formula	case	method	remark	result
InP (F-43m) with Sb on 1.56% of the P sites (3.1×10²⁰ cm⁻³)	periodic array of neutral dopants, at the undoped r2SCAN+rVV10 lattice, site symmetry -43m	r2SCAN meta-GGA	not checked against measurements	mean radius R1 of the first coordination shell of Sb 2.737 Å; distance of Sb from the ideal lattice position 0.00 Å; ⟨dNN⟩ of the replaced atom in the pure host 2.549 Å
α-phase Ga₂O₃ (space group R-3c) with 6.25% of the Ga atoms replaced by Sb (2.6×10²¹ cm⁻³)	periodic array of neutral dopants, at the undoped r2SCAN lattice, site symmetry 3	r2SCAN meta-GGA	not checked against measurements	mean radius R1 of the first coordination shell of Sb 2.198 Å; smallest interatomic separation between Sb and its nearest neighbors (NN) 2.143 Å; max. Sb NN distance 2.254 Å; distance of Sb from the ideal lattice position 0.21 Å; ⟨dNN⟩ of the replaced atom in the pure host 1.999 Å
antimony-doped CdTe (F-43m) with a dopant concentration of 4.5×10²⁰ atoms/cm³ (3.12% of the tellurium replaced)	neutral dopants periodically arranged on sites of -43m symmetry, undoped lattice constants from r2SCAN+rVV10	r2SCAN meta-GGA	not checked against measurements	mean radius R1 of the first coordination shell of Sb 2.746 Å; distance of Sb from the ideal lattice position 0.00 Å; ⟨dNN⟩ of the replaced atom in the pure host 2.822 Å